Computed values

At the transition-state theory on HSE06-D3(BJ)//r2SCAN+rVV10 level, the reaction O-[C4H12NSi]* + MoF6 → O-MoF5* + [C4H12NSi]F at a full inhibitor layer of bis(dimethylamino)dimethylsilane (bound by SiMe2(NMe2)2 + H* → SiC4H12N* + C2H7N; 2.1 per nm²) on amorphous SiO<sub>2</sub> surface with an OH density of 4.1 nm⁻² (A = 1.45 nm², P = 10 Pa) (remark: not checked against measurements; its electronic state is in doubt; one patch of a glass that a learned potential made; the slab has a lower form; with estimated vibrations) shows a log10 of the net rate per site in s⁻¹, ignoring competing reactions (250 °C) of -18.5, a log10 of the net rate per site in s⁻¹, ignoring competing reactions (400 °C) of -14.5 and a log10 of the net rate per site in s⁻¹, ignoring competing reactions (550 °C) of -11.9.